{"formula": "As substituting for Si at the Σ9 (221)[1-10] symmetric tilt grain boundary in diamond-cubic Si", "case": "substituting on the most compressed Si site, charge 0, one solute atom per 1.33 nm²", "xc": "r²SCAN", "remark": "not checked against measurements; a carrier is delocalized, so it depends on the cell's size", "segregation energy from a substitutional site in bulk Si (negative if bound) [eV]": -0.18}